First-principles data

crystal & symmetry & system & theory & remark & substitution energy [eV] \\
\hline
hexagonal La$_5$Sn$_3$I & P6$_3$/mcm, no. 193 & Se$_{I}$ center, substituted fraction x = 1/4 & GGA-PBEsol & - & -1.29 \\
monoclinic Cd$_3$HgZn$_4$S$_8$ & Pm, no. 6 & Au$_{Zn}$ center (site 1 of 4), substituted fraction x = 1/8 & vdW-DF-cx & doubtful: it includes the strain energy of another functional's geometry & 2.73 \\